Computed values

We ran harmonic phonons (r²SCAN+U, with PBEsol+U's Born charges) on Li5Mn7O16 in P2/m, #10 and found that its softest zone-centre optic mode frequency (r²SCAN+U, negative when imaginary) is 117 cm⁻¹, its max. phonon frequency at q = 0 (r2SCAN+U, without NAC) is 692 cm⁻¹, its r2SCAN+U frequency of the lowest cell-doubling zone-boundary phonon (imaginary modes listed as negative) is 50 cm⁻¹, its largest imaginary phonon frequency (r2SCAN+U, reported as negative, 0 if none) is 0 cm⁻¹, its highest r2SCAN+U phonon frequency is 735 cm⁻¹ and its average vibrational frequency from r2SCAN with a Hubbard U correction is 430 cm⁻¹.
When Sr2YMn2FeO9 in P-3c1, #165 is calculated with r²SCAN+U, harmonic, the softest zone-centre optic mode frequency (r²SCAN+U, negative when imaginary) is 47 cm⁻¹, the max. phonon frequency at q = 0 (r2SCAN+U, without NAC) is 712 cm⁻¹, the r2SCAN+U frequency of the lowest cell-doubling zone-boundary phonon (imaginary modes listed as negative) is 48 cm⁻¹, the largest imaginary phonon frequency (r2SCAN+U, reported as negative, 0 if none) is 0 cm⁻¹, the highest r2SCAN+U phonon frequency is 728 cm⁻¹ and the average vibrational frequency from r2SCAN with a Hubbard U correction is 335 cm⁻¹.
We ran harmonic phonons (r²SCAN+U, with PBEsol+U's Born charges) on Al3MoO6 in Ia-3 and found that its softest zone-centre optic mode frequency (r²SCAN+U, negative when imaginary) is 92 cm⁻¹, its max. phonon frequency at q = 0 (r2SCAN+U, without NAC) is 758 cm⁻¹, its r2SCAN+U frequency of the lowest cell-doubling zone-boundary phonon (imaginary modes listed as negative) is 31 cm⁻¹, its largest imaginary phonon frequency (r2SCAN+U, reported as negative, 0 if none) is 0 cm⁻¹, its highest r2SCAN+U phonon frequency is 831 cm⁻¹ and its average vibrational frequency from r2SCAN with a Hubbard U correction is 444 cm⁻¹.